Computed values

Crystal & Space group & Method & ΔH_mix relative to ZnO (Fm-3m) and CdO (Fm-3m) [meV/atom] \\
\hline
ZnCdO2 & P4/mmm & RPA@r²SCAN & 116.4 \\